HSEsol gives HfPd7 (#225) a calculated VBM–CBM gap of 0.00 eV.

MEAM (force field) predicts that Cr3Fe5 (#65) ((001) plane strained biaxially by -1%) has an atomic volume of 11.8 Å^3/atom.

DFT (r2SCAN) gives RbZn2Br5 (#5) an atomic volume of 32.9 Å^3/atom.

DFT (r2SCAN) predicts that CoIr3 (#221) ((001) plane strained biaxially by +2.4%) has a DOS within ~0.2 eV of E_F of 1.460 states/eV per atom, a mean magnitude of the group velocity on the Fermi surface of 3.896 10⁵ m/s, a ΔE vs. the undeformed cell of 26.63 meV atom⁻¹ and an avg. in-plane stress (+ = tension) of 12.67 GPa.

hybrid DFT (HSE06) predicts that Ba3ZnTaNbO9 (#156) has a calculated VBM–CBM gap of 4.69 eV.

DFT (r2SCAN) gives Mg3HfTi2Pt6 (#65) a DOS within ~0.4 eV of E_F of 0.398 states/eV per atom, a degree of spin polarisation around E_F of 18.13 % and a largest on-site spin moment of 0.683 Bohr magnetons.

MACE-MPA-0 (machine-learned potential) predicts that Co2IrAl4 (#166) has a second-order elastic constant C44 of 88.63 GPa, a Poisson's ratio from the Hill-averaged bulk and shear moduli of 0.252, a v_L (polycrystal) of 6.317 km/s, a transverse acoustic velocity v_T in polycrystalline form of 3.640 km/s and an elastic Debye temperature θ_D of 505.1 K.

SG4 predicts that Ag7Al (#225) has an incompressibility of 120 GPa.

EAM (force field) gives FeCoPt5 (#160) (+1% axial strain in the [0001] direction) a ΔE vs. the undeformed cell of 0.970 meV atom⁻¹ and a tension-positive uniaxial stress of 2.238 GPa.

DFT (PBEsol) predicts that AgCuIn (#187) (at 6 gigapascals) has a DOS within ~0.4 eV of E_F of 0.212 states/eV per atom.

DFT (PBEsol) predicts that BaSrScTiO6 (F-43m) has a DOS within ~0.2 eV of E_F of 0.611 states/eV per atom, a G_H of 84.50 GPa, an isotropic Young's modulus in the Voigt–Reuss–Hill (VRH) scheme of 214.2 GPa, a second-order elastic constant C11 of 292.1 GPa, a second-order elastic constant C12 of 84.51 GPa and a second-order elastic constant C44 of 73.62 GPa.

rVV10 gives C5H7Br2N5 (Pnma) an incompressibility of 21 GPa.

DFT (LDA) predicts that Au3AgIn3Sb2 (#119) (remark: doubtful: it includes the strain energy of another functional's geometry) has a formation energy of -0.02 eV per atom.

DFT (PBEsol) predicts that Li2TlCl5 (#107) has an imaginary part of the refractive index at 193 nm of 0.154.

DFT (r2SCAN) predicts that ScHf3Co8 (#160) (remark: doubtful: a missing or small moment may come from starting with too little spin, or none) has a DOS within ~0.4 eV of E_F of 1.249 states/eV per atom.

MACE-MPA-0 (machine-learned potential) gives Sc4Pd3Zn (#123) a G_H of 36.56 GPa, an isotropic Young's modulus in the Voigt–Reuss–Hill (VRH) scheme of 96.32 GPa, a second-order elastic constant C11 of 123.7 GPa, a second-order elastic constant C12 of 72.44 GPa, a second-order elastic constant C13 of 67.80 GPa and a second-order elastic constant C33 of 127.7 GPa.